Computed values

## wurtzite AlN (P6$_{3}$mc, hexagonal), defect pair of Hf on the Al site and interstitial N, q = 0, point group Cs
RPBE at r2SCAN's lattice results
nitrogen–nitrogen bond distance in the defect centre: 1.500 angstrom